Simulation summary

| crystal | case | functional | remark | initial-state O 1s binding-energy shift (relative to its element's mean in the defect-free film) [eV] | initial-state O 1s binding-energy shift (relative to the same atom without the defect) [eV] |
|---|---|---|---|---|---|
| amorphous InGaZnO4 with a low mass density of 5.53 g cm⁻³ | O atom (bonded to 1 In, 1 Ga and 2 Zn; 3.44 Å from the defect) at interstitial H (charge -1; as a hydroxyl; nearest metals Zn at 2.6 Å, In at 2.8 Å, Ga at 2.9 Å, Ga at 2.9 Å and In at 3.1 Å) | DFT (r2SCAN) | not checked against measurements; a learned potential made the glass; it may ionize in a larger cell; metals trap two of the electrons, and in HSE06 such forms are almost never as stable as charge +1; without the cell's charged background, about 0.2 eV higher per unit of positive charge; with the core hole its sign may differ | -0.17 | -0.36 |